Calculated properties

According to DD-PBE0 on HSE06 geometries, Ta_{Hf} in polar orthorhombic HfO2 (space group Pca21, #29) (charge -1, spin 1, about C1 symmetry, nucleus: O with 3 Hf at 2.03 to 2.14 Å, 3.54 Å from the atom with the most spin) (remark: the electron may be partly the host's own) has an isotropic hyperfine parameter a for ¹⁷O of -5.13 MHz, a uniaxial hyperfine constant b of the oxygen-17 nucleus (A∥ = a + 2b) of -0.98 MHz, a ¹⁷O C_Q of 1.65 MHz and an atomic spin population (Voronoi partitioning) of 0.024 electrons.
At the DD-PBE0 on HSE06 geometries level, a nearest-neighbor La_{Al}–Cu_{i} pair in corundum (Al2O3) (charge +3, spin 1, about C1 symmetry, nucleus: O with 4 Al at 1.89 to 2.16 Å and 1 Cu at 1.93 Å, 1.93 Å from the atom with the most spin) shows an isotropic hyperfine parameter a for ¹⁷O of -19.4 MHz, a uniaxial hyperfine constant b of the oxygen-17 nucleus (A∥ = a + 2b) of -13.6 MHz, a ¹⁷O C_Q of -2.89 MHz and an atomic spin population (Voronoi partitioning) of 0.138 electrons.